First-principles data

## low-density non-crystalline InGaZnO₄ (mass density 5.24 g/cm³), O atom (bonded to 3 In at 2.15 to 2.17 Å), defect-free, quenched sample 7
DFT-r2SCAN results
remark: such values missed their lab check; a learned potential made the glass
quadrupole coupling C_Q of ¹⁷O: 4.98 MHz
field-gradient asymmetry η: 0.25

## alpha-quartz SiO2 [P3221], Se on O's site, charge -1, spin 1/2, about C1 symmetry, nucleus: O with 2 Si at 1.59 to 1.67 Å, 1.67 Å from the atom with the most spin
r2SCAN on HSE06 geometries results
remark: this charge is never the stable one; in a test radical the isotropic part was over 25% off the all-electron value
isotropic ¹⁷O hyperfine coupling a: -20.3 MHz
axial ¹⁷O hyperfine coupling b (A∥ = a + 2b): -2.39 MHz